DFT results

* amorphous SiO2 (OH/Si = 1/6, modeled as Si36O75H6), reaction Si-O + NH3 → Si-NH2 + H-O of one molecule with one Si-O bond, before the molecule approaches to attack Si with 4 O neighbours, at one 1.64 Å bond chosen for a low-lying transition state, the departing O joined to 2 Si at 120° to the bond: r2SCAN+rVV10 (remark: the glass is a bond-switching model) Bader charge of the attacked Si 3.26 e, Bader charge of the leaving O -1.62 e
* amorphous HfO2 with 6.7 OH per nm², bis(ethylcyclopentadienyl)ruthenium adsorbed on a full inhibitor layer of acetic acid (bound by AcOH + OH* → C2H3O2* + H2O; 6.7 per nm²), 1.19 nm² cell, gas at 10 Pa: transition-state theory on ωB97M-V//r2SCAN+rVV10 (remark: not checked against measurements; one patch of a glass that a learned potential made; with estimated vibrations) log10 of the equilibrium fractional coverage by the intact molecule, ignoring reactions (250 °C) -6.9
* Si–O bond-breaking step in the wet etching of SiO2 (modeled by the Si(OSiH3)F2-OSiH3 cluster) by aqueous HO2⁻ with retention of the etchant's O–O bond, 3 additional explicit H₂O, etchant at 1 mol L⁻¹, associative reaction path: PBE0-D3(BJ)/SMD//B3LYP-D4 (remark: this method missed its lab check) Gibbs energy of the reactant complex relative to the separated reactants (25 °C) 29.2 kJ/mol, Gibbs energy of the first intermediate relative to the separated reactants (adduct, 25 °C) -24.3 kJ/mol, Gibbs energy of the second transition state relative to the separated reactants (Si-O forms, 25 °C) 4.3 kJ/mol, Gibbs energy of the second intermediate relative to the separated reactants (adduct, 25 °C) 2.5 kJ/mol, Gibbs energy of the third transition state relative to the separated reactants (3 H transfers, 25 °C) 30.6 kJ/mol, Gibbs energy of the third intermediate relative to the separated reactants (adduct, 25 °C) 18.7 kJ/mol
* the reaction cyclo[CH(SiI3)CHCHCHCH]* → cyclo[CH(SiI2)CHCHCHCH]* + I* on Si-terminated MnP-type RhSi(011) (axes b < a < c): r2SCAN+rVV10//rev-vdW-DF2 (remark: the same calculation in rev-vdW-DF2 missed its lab check; the barrier may be too low, as DFT didn't follow the whole path) activation barrier from the adsorbed reactant 0.84 eV, energy of the transition state relative to the gas-phase reactant -1.30 eV
* wurtzite ZnO co-doped with Na (16.7% of cation sites) and Al (16.7% of cation sites), zero external stress, random alloy modelled by one Zn32Na8Al8O48 SQS: r2SCAN+rVV10 (remark: not checked against measurements) static permittivity perpendicular to c (at fixed strain) 8.40, static permittivity along c (at fixed strain) 9.00
* second transition state in the aqueous cleavage of the Si-F bond of Si(SiH3)3-F (a cluster model of silicon after a halogen's etch) by OH⁻, 2 further explicit waters, etchant at 1 mol/L, associative path; at this point: Si-F breaks: B3LYP-D4/C-PCM Si-F distance (bond to the leaving group) 2.201 Å, magnitude of the imaginary frequency 127 cm-1
* amorphous MoO3 slab with a surface OH density of 4.1 per nm², modeling the native oxide on molybdenum, reaction MoCl5 → MoCl4* + Cl*, cell footprint 1.46 nm², gas pressure set to 10 Pa: transition-state theory on optB88-vdW//r2SCAN+rVV10 (remark: r2SCAN+rVV10 missed its lab check on sticking probabilities; an upper limit; from a constrained structure, not a true saddle; one patch of a glass that a learned potential made; with estimated vibrations) log10 of the rate constant of the reaction from the adsorbed state in s⁻¹ (250 °C) 9.2
* In replacing one Sn atom in isolated 1L puckered SnS: HSE06 (remark: such values missed their lab check) transition level above valence band (+1/-1) 1.07 eV, transition level below conduction band (+1/-1) 1.16 eV, transition level relative to the vacuum level (+1/-1) -4.14 eV
* OH adsorption complex on an amorphous SiO2 surface carrying Si-CH3 groups (4.1 groups/nm²), coverage 0.69 per nm², reacted: its O on 1 Si, CH3 came loose from the slab, and in the surface 1 Si-C bond opened: RPBE-D3//r2SCAN+rVV10 (remark: not checked against measurements; one small patch, and a learned potential made the glass; other products may be lower) reactive adsorption energy from the gas (negative if exothermic) -2.34 eV
* wurtzite AlN co-doped with Zn (16.7% of cation sites) and Si (16.7% of cation sites), (0001) film, biaxial strain ε = -3%, one quasi-random cation arrangement in an Al32Zn8Si8N48 cell: r2SCAN+rVV10 (remark: not checked against measurements) static permittivity perpendicular to c (at fixed strain) 8.02, static permittivity along c (at fixed strain) 9.26
* dissociation of adsorbed SiHOH into adsorbed OH and SiH on the Si-terminated (112) surface of tetragonal WSi2: RPBE//rev-vdW-DF2 (remark: not checked against measurements) reaction energy (each species adsorbed separately) -0.33 eV
* amorphous InGaZnO4 with 6.9 OH groups/nm², surface O atom (bonded to H and Ga; accepting an H bond from O; 0.4 Å below the surface's top heavy atom): PBEsol ΔSCF on r2SCAN+rVV10 geometries (remark: its lab check passed, but had no case like this; one small patch, and a learned potential made the glass; the surface is metastable, as it has a lower form) core-level O 1s binding energy (from the vacuum level, calibrated to one measured line) 536.46 eV, core-level O 1s binding-energy shift (relative to the substrate's own line) 1.81 eV
* AlN, defect pair of a beryllium substitutional on aluminum and an aluminum vacancy, total magnetic moment 1 μB for q = -1 and 0 μB for q = -2: DD-r2SCAN + one-dimensional multiphonon theory with HSE06 coupling (remark: the spin is unsure; may be a broken-symmetry spin state; the pair isn't bound at some charges; from an extrapolated curve; other routes probably dominate; such values missed their lab check badly, and real capture can be far faster) direct multiphonon capture cross-section at 300 K (hole capture at charge -2) 9.2e-23 cm²
* single Sn adatom on suspended graphene with a 555-777 divacancy (3 pentagons, 3 heptagons), in its adsorbed configuration: r2SCAN+rVV10 Bader charge of Sn 0.86 e, Hirshfeld moment of Sn 0.00 μB, net spin moment 0 μB, shortest Sn-C distance 2.26 Å
* amorphous Ga-Zn-O with Ga:Zn = 1:1, O atom (neighbours Ga at 1.84 Å (which has 3 O), Ga at 1.84 Å (4 O), Zn at 1.98 Å (4 O); 2.98 Å from the defect) at an O vacancy (charge +1; the missing O was bonded to 1 Ga and 2 Zn; nearest metals Ga at 1.7 Å, Zn at 2.0 Å, Zn at 2.1 Å, Zn at 2.9 Å and Zn at 3.8 Å): LAK on r2SCAN geometries (remark: not checked against measurements; a learned potential made the glass; this form is never the stable one in HSE06) isotropic ¹⁷O hyperfine coupling -55.4 MHz, principal ¹⁷O hyperfine value (smallest in size) -44.1 MHz, principal ¹⁷O hyperfine value (middle in size) -44.4 MHz, principal ¹⁷O hyperfine value (largest in size) -77.5 MHz
* aqueous In–O cleavage intermediate of In(OH)2(H2O)-OIn(OH)2(H2O) (cluster model for In2O3) with F⁻ as the attacking species, 3 further explicit waters, etchant at 1 mol/L, a path on which the metal first binds the new group; at this point: with the bond whole and a new group other than water on the metal: ωB97M-V/SMD//B3LYP-D4 In-O Wiberg bond order (bond to the leaving group) 0.40, intrinsic atomic orbital charge on the central In 1.60 e, intrinsic atomic orbital charge on the leaving O -0.91 e, In-F Wiberg bond order (new bond) 0.37
* wurtzite GaN co-doped with Mg (4.17% of cation sites) and Ti (4.17% of cation sites), stress-free, Ga44Mg2Ti2N48 SQS supercell, one configuration, monodomain: LDA (remark: the same calculation in r2SCAN+rVV10 missed its lab check) piezoelectric constant d33 3.3 pm/V, piezoelectric constant d31 -1.6 pm/V, piezoelectric constant d15 -3.4 pm/V, piezoelectric constant d33,f of a clamped film (along c) 2.34 pm/V
* amorphous Al2O3 with 7.2 OH/nm², reaction [C5H7O2]* + Ru(EtCp)2 → EtCp* + [C5H7O2]Ru(EtCp)* (Ru(EtCp)2 = bis(ethylcyclopentadienyl)ruthenium) at a full inhibitor layer of acetylacetone (enol) (bound by Hacac + OH* → C5H7O2* + H2O; 3.6 per nm²), cell footprint 1.11 nm², gas pressure set to 10 Pa: transition-state theory on optB88-vdW//r2SCAN+rVV10 (remark: not checked against measurements; a surface atom is drawn up, over an unknown barrier; crowded by its periodic images; from a constrained structure, not a true saddle; one patch of a glass that a learned potential made; the final products' energy is unknown; the slab has a lower form; with estimated vibrations) log10 of the net rate per site in s⁻¹, ignoring competing reactions (150 °C) -39.6, log10 of the net rate per site in s⁻¹, ignoring competing reactions (250 °C) -32.5, log10 of the net rate per site in s⁻¹, ignoring competing reactions (350 °C) -27.7
* CaF2 (Fm-3m), lithium substitutional on calcium: r2SCAN with HSE06 band edges (remark: the host's gap may be too narrow; the carriers probably lie mostly on the host's atoms; this method missed its lab check) transition level above valence band (0/-1) 1.48 eV, transition level below conduction band (0/-1) 7.97 eV
* the reactant complex of the gas-phase reaction CoCp(CO) + SiH(OSiH3)3 → CoH(Si(OSiH3)3)Cp(CO), triplet; second reactant: a molecular model of a hydride; surface modeled: silica: PBE0-D3(BJ)//ωB97X-D3(BJ) (remark: not checked against measurements) enthalpy at 298 K relative to the separated reactants -40.5 kJ/mol
* the reaction Ru(EtCp)2* + H* → Ru(EtCp)* + EtCpH* on Ru(0001) precovered with 5.0 H per nm², 1.59 nm² cell, EtCpH: 1-ethylcyclopentadiene: harmonic transition-state theory on r2SCAN+rVV10//rev-vdW-DF2 (remark: the same calculation in rev-vdW-DF2 missed its lab check on clean surfaces' barriers; the search may have missed a lower arrangement of the layer; only an estimate, as no saddle converged; may be too fast, as any rise to the separated fragments isn't counted) log10 of the forward rate constant in s⁻¹ (200 °C, per site at unit coverages) -8.7, log10 of the forward rate constant in s⁻¹ (300 °C, per site at unit coverages) -5.0, log10 of the forward rate constant in s⁻¹ (400 °C, per site at unit coverages) -2.4
* CH2OH/NiSi(111) with mixed Ni/Si termination: r2SCAN+rVV10//rev-vdW-DF2 (remark: the same calculation in rev-vdW-DF2 missed its lab check) formation energy (against CH4(g), H2O(g) and H2(g)) 0.50 eV
* PtBi2 (Pbca), r2SCAN structure, axes a < b < c: HSE06 + Boltzmann transport with a constant mean free path (remark: the same calculation in r2SCAN missed its lab check; without dispersion, so weakly bound layers or chains may lie too far apart) apparent carrier density from the size of the mean Hall coefficient at 295 K 0.803 ×10²² cm⁻³, Hall mobility at 295 K per nm of mean free path 1.83 cm²/(V s)
* dissociative electron attachment to gas-phase PO(OH) producing PO⁻ and OH: B2GP-PLYP-D3(BJ)//ωB97X-D3(BJ) (remark: not checked against measurements) thermochemical threshold energy at 0 K 3.60 eV
* layer of Br adatoms on C54-TiSi2(131) with Si/Ti termination (lattice constants a < b < c), 1.11 nm² surface supercell: rev-vdW-DF2 (remark: the surface itself rearranges) work function (10.9 per nm²) 5.36 eV, mean Bader charge per adsorbate (10.9 per nm²) -0.50 e
* amorphous In-Ga-O with In:Ga = 3:1, Ga atom (bonded to 5 O; 3.11 Å from the defect) at an O vacancy holding one H (charge +1; as H on metal; the missing O was bonded to 3 In and 1 Ga; nearest metals Ga at 1.7 Å, In at 2.2 Å, In at 2.5 Å, Ga at 3.3 Å and In at 3.4 Å): HSE06 on r2SCAN geometries (remark: such values missed their lab check; a learned potential made the glass; the sign means little, as η is near 1) quadrupole coupling C_Q of ⁷¹Ga -13.4 MHz
* reaction Rh(acac)(cod)* → Rh(CH3C(O)CHC(CH2)O)(cod)* + H* on Rh(111) precovered with 5.7 NH per nm², 1.57 nm² cell, acac: acetylacetonate, cod: 1,5-cyclooctadiene: optB88-vdW//rev-vdW-DF2 (remark: the same calculation in rev-vdW-DF2 missed its lab check on clean surfaces' barriers; it binds differently on the clean surface) energy of the transition state less that on the clean surface, both relative to the gas 2.23 eV
* Cl-covered Si(111), reaction SiH2(g) + Cl* → SiH2Cl* (insertion in a surface bond) at a surface Si atom, 1.15 nm² cell: RPBE//r2SCAN+rVV10 (remark: not checked against measurements; a structure isn't fully relaxed; other bonds change too; the saddle covers only part of the step; the saddle may be that of another motion) transition-state energy (relative to the separated reactants) 0.43 eV
* gaseous BMe2(OH): PBE0-D3(BJ) B-C distance (centre to ligand) 1.569 Å, B-O distance (centre to ligand) 1.365 Å, intrinsic atomic orbital charge on the central B 0.50 e, Bader charge on the central B 2.13 e
* H2O2 over Ir(111) partly covered by a (2×2) O adlayer of one-quarter monolayer in fcc threefold hollows, molecularly adsorbed at 0.98 per nm²: r2SCAN+rVV10 (remark: at best metastable, as a reacted form is lower in r2SCAN+rVV10) shortest bond from adsorbate O to surface Ir 2.19 Å, shortest hydrogen bond (O-H···O, from the adsorbate's H to the acceptor) 1.86 Å, largest change in O-H bond length on adsorption 0.015 Å, largest change in O-O bond length on adsorption 0.010 Å
* single gas-phase pair of neutral Ca and W atoms, lowest electronic state found, relative to the separated-atom limit: scalar-relativistic r2SCAN (remark: not checked against measurements; lacks spin-orbit coupling, which matters here) interaction energy (1.6 Å apart) 9.078 eV, interaction energy (1.8 Å apart) 3.502 eV, interaction energy (2 Å apart) 1.364 eV, interaction energy (2.2 Å apart) 0.272 eV, interaction energy (2.4 Å apart) -0.294 eV, interaction energy (2.6 Å apart) -0.863 eV
* the reaction Cu(hfac)(vtms)* → Cu(CF3C(O)CC(CF3)O)(vtms)* + H* on Al-terminated θ-CuAl2(001) precovered with 5.5 CH3 per nm², 1.83 nm² cell, hfac: hexafluoroacetylacetonate, vtms: vinyltrimethylsilane, SiC5H12: harmonic transition-state theory on RPBE//rev-vdW-DF2 (remark: the surface itself rearranges; the layer rearranges into a higher form than its reference, and a lower one may exist; it may split as it lands; may be too fast, as any rise to the separated fragments isn't counted; the reactant is unbound in this method, so this means little) log10 of the forward rate constant in s⁻¹ (200 °C) -7.0, log10 of the forward rate constant in s⁻¹ (300 °C) -3.4, log10 of the forward rate constant in s⁻¹ (400 °C) -0.8